{"formula": "FePS4", "sg": "C2/m, #12", "xc": "rev-vdW-DF2", "net magnetic moment μ [μ_B/atom]": 0.2}
{"formula": "MnCsBr3", "sg": "P6_3/mmc, #194", "xc": "hybrid DFT (HSE06)", "remark": "not the ground state", "net magnetic moment μ [μ_B/atom]": 1.0}